First-principles data

DFT-HSE06 gives Nb3Rh (P4/mmm) a density of states within about 0.4 eV of the Fermi energy of 0.655 states/eV per atom.